pristine GaN(10-10), F atom (bonded to Ga of the surface; F-surface Ga 1.78 Å) of reacted NF3 (split into N2 (with N from the slab, on Ga) and 3 × F (on Ga)), coverage 1.01 per nm² / r2SCAN on r2SCAN+rVV10 geometries (remark: other products may be lower) / Q_Bader of F (ground state): -0.75 e / Bader charge of F with the core hole (hole charge included): 0.01 e / core-hole-induced increase in the adsorbate's Bader electron count (overestimates CT): 0.27
amorphous HfO2 with 6.7 OH per nm², F atom (bonded to C, and to Hf of the surface) of intact adsorbed CH3F, coverage 0.84 per nm² / r2SCAN on r2SCAN+rVV10 geometries (remark: one small patch, and a learned potential made the glass) / Q_Bader of F (ground state): -0.68 e / Bader charge of F with the core hole (hole charge included): 0.04 e / core-hole-induced increase in the adsorbate's Bader electron count (overestimates CT): 0.12
pristine (101) facet of anatase TiO2, F atom (bonded to C, and to Ti of the surface) of intact adsorbed hexafluoroacetylacetone (enol), coverage 0.86 per nm² / r2SCAN on r2SCAN+rVV10 geometries (remark: at best metastable, as a reacted form is lower) / Q_Bader of F (ground state): -0.67 e / Bader charge of F with the core hole (hole charge included): 0.04 e / core-hole-induced increase in the adsorbate's Bader electron count (overestimates CT): 0.13